compound; space group; case; method; remark; strain along the (001) plane normal [%]
C₆N₆O₃; P2₁, monoclinic; +1.5% biaxial strain in the (001) plane; r2SCAN+D3(BJ); doubtful: the cell may not be fully relaxed; -1.079